{"compound": "amorphous In-Ga-O with In:Ga = 3:1", "system": "O atom (of a hydroxyl; neighbours In at 2.17 Å (which has 5 O), In at 2.32 Å (6 O), In at 2.37 Å (6 O); H at 0.978 Å; 0.98 Å from the defect) at interstitial H (charge -1; as a hydroxyl; nearest metals In at 2.6 Å, In at 2.7 Å, In at 2.8 Å, In at 2.9 Å and In at 3.1 Å)", "method": "LAK ΔSCF on r2SCAN geometries", "remark": "a learned potential made the glass; it may ionize in a larger cell; metals trap two of the electrons, and in HSE06 such forms are almost never as stable as charge +1; without the cell's charged background, about 0.2 eV higher per unit of positive charge", "oxygen 1s core-level binding energy minus its mean value in the film without defects [eV]": 1.86}